## unsupported (111) nanosheet comprising 5 cationic layers of c-HfO<sub>2</sub> (Fm-3m), clean surface, symmetry-constrained
r2SCAN+rVV10 results
remark: not checked against measurements; keeps its phase only while its symmetry is held
relative energy (vs. this slab's lowest-energy structure found): 37 meV per cation

## free-standing rutile (P42/mnm) SnO<sub>2</sub>(100) slab with 2 cation layers, unpassivated
r2SCAN+rVV10 results
remark: not checked against measurements; it may have no barrier to the lower form; only metastable
relative energy (vs. this slab's lowest-energy structure found): 62 meV per cation